DFT results

Compound; Method; Minimum adatom–Ag distance in the ground-state adsorption geometry [Å]; Perpendicular height over the clean surface's highest atom, in the most favorable site [Å]; Bader charge at the most stable site [e]; Absolute Hirshfeld spin moment of the adatom at its most stable site [μB]
single copper atom on the (100) face of silver; r²SCAN+rVV10; 2.53; 1.42; 0.04; 0.00